{"compound": "Tm2Te4SO14", "space_group": "P-1", "method": "DFT (r2SCAN)", "S 3p electron count per atom (filled states)": 1.2, "centroid of the occupied S 3p PDOS (E_VBM = 0) [eV]": -6.30, "O 2p electron count per atom (filled states)": 5.0, "centroid of the occupied O 2p PDOS (E_VBM = 0) [eV]": -2.64}
{"compound": "CePtSb", "space_group": "F-43m", "method": "r2SCAN+rVV10", "hull distance [meV/atom]": 14, "cohesive energy [eV per atom]": 5.64, "density [g/cm^3]": 9.96, "DFT+SOC formation energy [eV per atom]": -1.197}
{"compound": "MgCdCr4Se8", "space_group": "F-43m", "method": "hybrid DFT (HSE06)", "calculated E_g^dir [eV]": 1.93}
{"compound": "AuAl", "space_group": "P21/m", "method": "DFT (r2SCAN)", "average partial charge on gold by Bader partitioning [e]": -1.87, "average partial charge on aluminum by Bader partitioning [e]": 1.87}